A magnesium-for-hafnium substitution complexed with a sulfur-for-oxygen substitution (MgHf–SO) in monoclinic HfO2 in P21/c, no. 14 (charge +1, spin 1/2, on the O site with 3 Hf at a mean 2.08 Å, about C1 symmetry, nucleus: O with 3 Hf at 2.06 to 2.16 Å, 2.57 Å from the atom with the most spin) was studied in r2SCAN on HSE06 geometries (remark: this charge is never the stable one), where its e²qQ/h for ¹⁷O equals 1.16 MHz and its spin density integrated over the atom's Voronoi cell equals 0.094 electrons.